At the r2SCAN level, Nb4Rh3Pt2 (space group C2/m) shows a bulk modulus B0 of 241 GPa.
According to r2SCAN, NdRu3B2 (space group P6/mmm) has a stiffness coefficient c11 of 378 GPa, a stiffness coefficient c12 of 174 GPa, a stiffness coefficient c13 of 143 GPa, a stiffness coefficient c33 of 388 GPa and a stiffness coefficient c44 of 108 GPa.
According to r2SCAN, LaMgPd4Zn2 (space group R-3m) has a number of electrons in occupied 5d states per La atom of 2.1, a mean energy of the filled lanthanum 5d states measured from the Fermi level of -2.33 eV, a number of electrons in occupied 4f states per La atom of 0.2, a mean energy of the filled lanthanum 4f states measured from the Fermi level of -2.14 eV, a number of electrons in occupied 4d states per Pd atom of 9.5 and a mean energy of the filled palladium 4d states measured from the Fermi level of -3.27 eV.
At the r2SCAN+rVV10 level, Ca2LaUS6 (space group R3) shows a dNN(U–S) of 2.63 Å, a dNN(Ca–S) of 2.77 Å and a dNN(La–S) of 2.82 Å.
At the r2SCAN level, CaNbO2N (space group P2_1/c) shows an electron effective mass for density of states calculations of 0.72 m_e, a conduction-band effective DOS at room temperature of 1.5e+19 per cm³, a ΔE to next CB of 0.00 eV, an effective mass of a hole (m*h) of 0.63 m_e, a mdh* of 1.6 m_e and a 300 K effective density of valence-band states NV of 4.9e+19 per cm³.
According to r2SCAN+rVV10, CuNb2S4 (space group P3m1) has an interband ε2 at 3 eV of 13 and an interband ε2 at 5 eV of 9.8.
According to r2SCAN+U, Sr3CuSb2O9 (space group C2/m) has a magnetization M of 0.00 μB/atom.
At the r2SCAN level, Na2SrUS4 (space group I-4m2) shows a μ_U of 1.93 Bohr magnetons.
According to r2SCAN+rVV10, Cs2FeAlSe4 (space group C2) has a conduction-band effective mass of 24.00 m_e.
At the r2SCAN+rVV10 level, C3H2AgN3O3 (space group P2_1/c) shows a band gap pressure coefficient of -53.5 meV/GPa, a calculated volume deformation potential of the band gap aV of 1.44 eV, a calculated aV (lowest direct gap) of 2.03 eV and a K of 26.9 GPa.
At the r2SCAN level, NbAuGa (space group P2_1/m) (remark: metallic, and in good metals electrons carry most of the heat) shows a bulk/shear modulus ratio of 2.76, a longitudinal acoustic velocity of 4.33 km/s, a transverse acoustic velocity of 2.14 km/s, a mean sound speed of 2.40 km/s, a TD of 279 K and a lower limit of lattice thermal conductivity of 0.73 W/mK.
At the r2SCAN level, K3Ca2PdO6 (space group C2/m) shows a ⟨q_Bader⟩(K) of 0.81 e, a ⟨q_Bader⟩(Ca) of 1.55 e, a ⟨q_Bader⟩(Pd) of 1.52 e and a ⟨q_Bader⟩(O) of -1.18 e.